Calculated properties

Zn₃CdIn₂P₂N₈ (P1) by r2SCAN → frequency of the lowest Γ-point optical mode (negative values denote imaginary frequencies) 98.60 cm^-1
NbRh (P4/mmm), +3.6% shear deformation between [100] and [001] by r2SCAN → frequency of the lowest Γ-point optical mode (negative values denote imaginary frequencies) 148.4 cm^-1
YAlAs₂ (P3m1) by MACE-MPA-0 (machine-learned potential) → frequency of the lowest Γ-point optical mode (negative values denote imaginary frequencies) 45.60 cm^-1
K₂NaBi (P6₃/mmc), -3% equibiaxial strain in (0001) by HSE06 → frequency of the lowest Γ-point optical mode (negative values denote imaginary frequencies) 33.19 cm^-1
Y3Au2In (P4/mmm), +1% biaxial strain in the (100) plane by HSE06 → frequency of the lowest Γ-point optical mode (negative values denote imaginary frequencies) 44.43 cm^-1
MgGa2Se2Te2 (C2) by r2SCAN → frequency of the lowest Γ-point optical mode (negative values denote imaginary frequencies) 62.07 cm^-1, mean high-frequency relative permittivity 6.755, polarization-averaged long-wavelength refractive index 2.599
Ga₃AlN₂As₂ (Cmm2) by PBEsol → frequency of the lowest Γ-point optical mode (negative values denote imaginary frequencies) 91.28 cm^-1
BaPdInGa (R3m) by PBEsol → frequency of the lowest Γ-point optical mode (negative values denote imaginary frequencies) 73.33 cm^-1, basal-plane ρe-ph at 300 K 46.19 μΩ cm, phonon-limited resistivity along the c axis at 300 K 124.7 μΩ cm, dimensionless electron–phonon coupling λel-ph 1.099, electron mean free path at 300 K 3.496 nm
In2PdNi (P4/mmm), +2.25% shear strain between [001] and [100] by PBEsol → frequency of the lowest Γ-point optical mode (negative values denote imaginary frequencies) 46.22 cm^-1
CuCd (Pnma), keeping the PdCd lattice by r2SCAN → frequency of the lowest Γ-point optical mode (negative values denote imaginary frequencies) 50.05 cm^-1
Ti5Ge (Cmmm), on the lattice of Ti5Sn by r2SCAN → frequency of the lowest Γ-point optical mode (negative values denote imaginary frequencies) 136.6 cm^-1
Zr6NiIn2 (P-62m) by SevenNet-l3i5 (machine-learned potential) → frequency of the lowest Γ-point optical mode (negative values denote imaginary frequencies) 58.09 cm^-1